DFT results

Task: estimate the MACE-MPA-0 (machine-learned potential) result for the Nb(Cu)^0 defect in NbIrCu4 intermetallic in F-43m, #216 (24-atom simulation cell, with respect to the elemental phases).
Answer: formation energy 1.5 eV

Q: What does r²SCAN give for the Sb(i)^0 defect in As2GaIn5Sb4 in Pm, #6 (24-atom simulation cell, with respect to the elemental phases) (remark: doubtful: it includes the strain energy of another functional's geometry)?
A: The formation energy is 1.4 eV.

Task: estimate the DFT-LDA result for the In(Ga)^0 defect (site 1 of 3) in In4Ga3AlAs8 (indium gallium aluminum arsenide) in Pm, #6 (32-atom simulation cell, with respect to the elemental phases) (remark: doubtful: it includes the strain energy of another functional's geometry).
Answer: formation energy 0.2 eV

Q: What does DFT-LDA give for the Hg(Si)^0 defect in Cu2HgSe2SiTe2 in Fmm2, #42 (32-atom simulation cell, with respect to the elemental phases) (remark: doubtful: it includes the strain energy of another functional's geometry)?
A: The formation energy is 0.6 eV.

Task: estimate the r²SCAN result for the Va(Ba)^0 defect in BaCoF6 (barium cobalt fluoride) in R-3m, #166 (32-atom simulation cell, with respect to the elemental phases).
Answer: formation energy 14.3 eV

Q: What does HSE give for the N(P)^0 defect (site 1 of 3) in Al3NP2 in P-4m2, #115 (48-atom simulation cell, with respect to the elemental phases) (remark: doubtful: it includes the strain energy of another functional's geometry)?
A: The formation energy is -0.7 eV.

Q: What does r²SCAN give for the Mg(Zn)^0 defect (site 2 of 4) in Mg3Zn8Sn intermetallic in P3m1, #156 (36-atom simulation cell, with respect to the elemental phases)?
A: The formation energy is 0.1 eV.

Q: What does PET-OMat-S+D3(BJ) (machine-learned potential) give for the Br(Cl)^0 defect in a sheet of BrClZr (36-atom simulation cell, with respect to the elemental phases)?
A: The formation energy is 0.5 eV.

Task: estimate the r2SCAN+SOC result for the Va(Pt)^0 defect in CrB-type HfPt (24-atom host supercell, Hf-rich regime) (remark: doubtful: it includes the strain energy of another functional's geometry).
Answer: formation energy 1.2 eV

Task: estimate the PET-OMat-S (machine-learned potential) result for the Va(Y)^0 defect (14-fold site) in Y3ZrRh4 intermetallic in P4/mmm, #123 (32-atom simulation cell, with respect to the elemental phases).
Answer: formation energy 2.9 eV

Task: estimate the PET-MAD-S 1.6 (machine-learned potential) result for the Va(Nb)^0 defect (site 1 of 2) in TaNb5Ir2 intermetallic in P-4m2, #115 (32-atom simulation cell, with respect to the elemental phases).
Answer: formation energy 2.8 eV

Task: estimate the GGA-PBEsol result for the Va(Si)^0 defect (site 3 of 4) in CGe2Si5 in Amm2, #38 (32-atom simulation cell, with respect to the elemental phases).
Answer: formation energy 1.1 eV